At the SevenNet-0 (machine-learned potential) level, monoclinic ordered Mg0.5Zn0.5PbP2O8 (C2/m, no. 12) (remark: without LO-TO splitting) shows a highest optical phonon frequency at Γ of 1109 cm-1.